Calculated properties

Calculations on C3 Ta2 W1 [C2/m] (at p = 15 GPa) with r2SCAN yield a N(E) within ~0.4 eV of EF of 0.335 states/eV per atom. Calculations on ordered Ta₀.₂₅Nb₁.₇₅CN [C2] (+0.8% equibiaxial strain in (001)) with PBEsol yield a N(E) within ~0.4 eV of EF of 0.526 states/eV per atom, a strain energy per atom of 2.313 meV atom⁻¹ and a direction-averaged in-plane stress σip (positive for tension) of 4.339 GPa. Calculations on Pb3CdSn2S6 [Cmmm] with WC yield a N(E) within ~0.4 eV of EF of 0.048 states/eV per atom. Calculations on TiTaC2 [R-3m] with PBEsol yield a N(E) within ~0.4 eV of EF of 0.292 states/eV per atom.